Simulation summary

| crystal | space group | functional | remark | formation energy [eV per atom] |
|---|---|---|---|---|
| ordered LiBaP₀.₅Sb₀.₅ | P-6m2, #187 | DFT (LDA) | doubtful: it includes the strain energy of another functional's geometry | -1.0 |
| O₆RuTeTl | P312, #149 | DFT-PBEsol | - | -1.0 |
| LaO₂Y | R-3m, #166 | r²SCAN+D3(BJ)-ATM | - | -3.1 |
| Ga5N3Se2S | Pmm2 | DFT-PBEsol | - | -0.4 |
| ordered CuAl₀.₇₅Ga₀.₂₅Se₀.₅Te₁.₅ | P1, #1 | MACE-MPA-0 (machine-learned potential) | - | -0.4 |
| ordered PbSn₄Se₀.₅S₀.₅Te₄ | Cmmm, #65 | rev-vdW-DF2 | doubtful | -0.4 |
| AcLaSe₄Tl₂ | P2/m, #10 | SevenNet-l3i5 (machine-learned potential) | - | -1.4 |
| NiPt₃W | C2/c, #15 | SevenNet-0 (machine-learned potential) | - | -0.3 |
| Be₃S₂Te₂Zn | Cmm2, #35 | PET-MAD-S 1.6 (machine-learned potential) | - | -0.7 |
| ordered Ba₀.₅Sr₀.₅YF₅ | C2/m, #12 | DFT-HSE06 | - | -4.2 |
| Y6AlTe2 | P-62m | r²SCAN+SOC | doubtful: it includes the strain energy of another functional's geometry | -0.8 |
| CdK₂S₄Sn | I-4, #82 | vdW-DF2 | doubtful: it includes the strain energy of another functional's geometry | -1.0 |
| N₃Zr₄ | I4/mmm, #139 | PET-OMat-S (machine-learned potential) | - | -1.6 |
| FeTaTe₂ | P3m1, #156 | optB86b-vdW | doubtful: it includes the strain energy of another functional's geometry | -0.2 |
| RuIrO4 | I41md | r²SCAN+rVV10 | - | -1.1 |
| CoCu₄Pt | P-3m1, #164 | DFT-PBEsol | - | 0.0 |